Computed values

| compound | space group | case | theory | remark | result | experiment |
|---|---|---|---|---|---|---|
| CuMoO4-III | P-1 | (100) surface, 4.6 Å film | HSEsol | not the ground state; doubtful: this k-mesh is coarse for a metal | conduction band minimum below the vacuum level 4.11 eV | - |
| Ni | Fm-3m | V substituting for Ni, 1 in 27 | DFT (r2SCAN) | doubtful: it includes the strain energy of another functional's geometry | energy of substitution -0.61 eV | - |
| KCaBiI<sub>6</sub> | P312 | (11-20) surface plane, t<sub>film</sub> = 11.8 Å | hybrid DFT (HSE06) | - | conduction band minimum below the vacuum level 4.07 eV | - |
| YMnGe | - | (001) thin film, approximately 14 Å thick, indexed in the ordered unit cell, with La on the outermost Y sites | hybrid DFT (HSE06) | doubtful | work function φ 2.78 eV | - |
| Cs<sub>2</sub>NaTiCl<sub>6</sub> | Fm-3m | (1 1 0) surface plane, t<sub>film</sub> = 14.6 Å | DFT (PBEsol) | - | net spin moment 0.10 μ_B/atom | - |
| Sr<sub>2</sub>PdCu<sub>3</sub>Sn<sub>4</sub> | P-4m2 | neutral vacancy on the Cu sublattice (4-fold site), supercell of 30 atoms | r²SCAN+D3(BJ)-ATM | - | density of electronic states g(E) within roughly 0.4 eV on either side of the Fermi level 0.432 states/eV per atom | - |
| cooperite (PtS) | - | - | hybrid DFT (HSE06) | - | theoretical maximum gap around the Fermi energy 1.659 eV; theoretical energy gap between occupied and unoccupied states 1.659 eV | band gap = 0.64 eV (thermal gap) |
| TaO2 | P21/c | (001) surface, 7.6 Å film | DFT (PBEsol) | - | work function φ 4.38 eV | - |